Computed values

| Crystal | Space group | System | Functional | Result | lab value |
|---|---|---|---|---|---|
| CaLaGdCu6 | P6/mmm, no. 191 | - | GGA-PBEsol | lattice constant a 7.313 Å; lattice constant c 7.311 Å; density 7.038 g/cm³; mean distance to the nearest neighbour 2.631 Å | - |
| Zr2IrNi3Si4 | P-4m2, no. 115 | -0.5% biaxial strain in the (001) plane | r²SCAN | lattice constant a 3.826 Å; lattice constant c 9.512 Å; density 7.906 g/cm³; mean distance to the nearest neighbour 2.384 Å; shortest distance from Zr to its first shell of neighbours 2.918 Å; longest distance from Zr to its first shell of neighbours 3.476 Å | - |
| CdGeO3 | R-3c | at 5 GPa | GGA-PBEsol | lattice constant a 5.242 Å; lattice constant c 12.80 Å; density 7.620 g/cm³; mean distance to the nearest neighbour 1.959 Å; shortest distance from Ge to its first shell of neighbours 1.905 Å; longest distance from Ge to its first shell of neighbours 1.905 Å | CdGeO3 (diopside type, C2/c) at ambient pressure: density = 5.7 g/cm³ (direct density measurement) |
| La2Y3PdPt | P-1, no. 2 | -0.75% biaxial strain in the (001) plane | r²SCAN | lattice constant a 6.600 Å; lattice constant b 7.483 Å; lattice constant c 8.831 Å; density 7.087 g/cm³; mean distance to the nearest neighbour 2.915 Å; shortest distance from Y to its first shell of neighbours 2.839 Å | - |